[MACE-MPA-0 (machine-learned potential)] ZnSnMg₆Se₈ [C2/m], -3% biaxial strain in the (001) plane, other dimensions held: total energy per atom referenced to zero strain = 18.37 meV atom⁻¹, average in-plane stress (tensile positive) = -4.854 GPa
[PET-OMat-S (machine-learned potential)] TiHfS₂Se₂, 2D sheet, +2.4% uniaxial strain along a shortest lattice vector, other dimensions held: total energy per atom referenced to zero strain = 4.373 meV atom⁻¹, σ2D (uniaxial, tensile positive) = 1.548 N/m
[PET-OMAD-S (machine-learned potential)] SnZnAsSb [R3m], +1% uniaxial strain along [1-100]: total energy per atom referenced to zero strain = 0.585 meV atom⁻¹, uniaxial stress (+ tensile, − compressive) = 0.674 GPa
[rigid-ion Morse (force field)] Zr₂SrBaO₆ [Pmm2], +3% uniaxial strain along [001] (remark: doubtful): total energy per atom referenced to zero strain = 12.94 meV atom⁻¹, uniaxial stress (+ tensile, − compressive) = 8.961 GPa
[GFN1-xTB (tight binding)] Ni₂CoSi₆ [P3̄m1], +4.5% shear strain between [1-100] and [0001]: total energy per atom referenced to zero strain = 1.330 meV atom⁻¹, τ = 0.678 GPa
[PBEsol] Pb2ZrSnO6 [Pmm2], +3.6% biaxial strain in the (010) plane (remark: doubtful): total energy per atom referenced to zero strain = 24.73 meV atom⁻¹
[r2SCAN+rVV10] SnPt2S2Te3Se, sheet, +1.2% uniaxial strain along a shortest lattice vector: total energy per atom referenced to zero strain = 1.268 meV atom⁻¹, σ2D (uniaxial, tensile positive) = 0.842 N/m
[PET-MAD-S 1.6 (machine-learned potential)] wurtzite ZnO [P6₃mc], +3% biaxial strain in the (0001) plane: total energy per atom referenced to zero strain = 14.43 meV atom⁻¹, average in-plane stress (tensile positive) = 6.253 GPa
[GFN1-xTB (tight binding)] wurtzite InN [P63mc], -3% biaxial strain in the (10-10) plane: total energy per atom referenced to zero strain = 12.70 meV atom⁻¹, average in-plane stress (tensile positive) = -3.959 GPa
[PBE] Ti₃HfO₈ [P2/m], -1.2% biaxial strain in the (001) plane: total energy per atom referenced to zero strain = 3.214 meV atom⁻¹, average in-plane stress (tensile positive) = -3.726 GPa
[PBE+D3(BJ)] Mo₂SSe₃ [P2/m], +3% shear strain between [010] and [001]: total energy per atom referenced to zero strain = 1.190 meV atom⁻¹, τ = 0.648 GPa
[MACE-MPA-0 (machine-learned potential)] In₂EuAs₂ [P6₃/mmc], -1% uniaxial strain along [1-100]: total energy per atom referenced to zero strain = 0.552 meV atom⁻¹, uniaxial stress (+ tensile, − compressive) = -0.621 GPa
[PET-MAD-S 1.6 (machine-learned potential)] alpha-Ti [P6₃/mmc], +1.5% biaxial strain in the (0001) plane, other dimensions held: total energy per atom referenced to zero strain = 5.906 meV atom⁻¹, average in-plane stress (tensile positive) = 3.580 GPa
[PBEsol] Al₃InN₄ [Cm], -1.5% uniaxial strain along [010]: total energy per atom referenced to zero strain = 2.251 meV atom⁻¹, uniaxial stress (+ tensile, − compressive) = -4.059 GPa
[MACE-MPA-0 (machine-learned potential)] Cs₃BrI₂ [P4/mmm], +0.5% biaxial strain in the (001) plane: total energy per atom referenced to zero strain = 0.176 meV atom⁻¹, average in-plane stress (tensile positive) = 0.117 GPa
[PET-OMat-S+D3(BJ) (machine-learned potential)] AlSc₂N₃ [I4/mmm], -2.4% biaxial strain in the (110) plane: total energy per atom referenced to zero strain = 19.35 meV atom⁻¹, average in-plane stress (tensile positive) = -13.17 GPa
[PBE] Ta₂AlLaS₈ [Cm], -3% biaxial strain in the (001) plane: total energy per atom referenced to zero strain = 13.19 meV atom⁻¹, average in-plane stress (tensile positive) = -2.879 GPa
[GFN1-xTB (tight binding)] CSi3 [P3m1], +2.4% biaxial strain in the (0001) plane, other dimensions held: total energy per atom referenced to zero strain = 13.57 meV atom⁻¹, average in-plane stress (tensile positive) = 5.485 GPa
[MACE-MPA-0 (machine-learned potential)] Heusler InNi₂Mg [Fm3̄m], +1.5% biaxial strain in the (001) plane: total energy per atom referenced to zero strain = 1.908 meV atom⁻¹, average in-plane stress (tensile positive) = 1.414 GPa
[SevenNet-0 (machine-learned potential)] Cu₃Zn₂Ca [Cmmm], +3% uniaxial strain along [100], other dimensions held: total energy per atom referenced to zero strain = 3.620 meV atom⁻¹, uniaxial stress (+ tensile, − compressive) = 2.337 GPa
[MACE-MPA-0 (machine-learned potential)] Ti3MoRuCo [P4mm], -1% biaxial strain in the (001) plane: total energy per atom referenced to zero strain = 3.152 meV atom⁻¹, average in-plane stress (tensile positive) = -3.487 GPa
[LDA] Al₃GaO₆ [R3̄], +1% biaxial strain in the (0001) plane: total energy per atom referenced to zero strain = 3.121 meV atom⁻¹, average in-plane stress (tensile positive) = 5.330 GPa
[PET-OMat-S (machine-learned potential)] TiWSe₃Te, 2D sheet, -1.5% biaxial strain in its plane: total energy per atom referenced to zero strain = 4.729 meV atom⁻¹, average in-plane stress (tensile positive) = -1.490 N/m
[PBEsol] GaInSc₂Se₆ [R3], +1% biaxial strain in the (0001) plane: total energy per atom referenced to zero strain = 1.505 meV atom⁻¹, average in-plane stress (tensile positive) = 1.071 GPa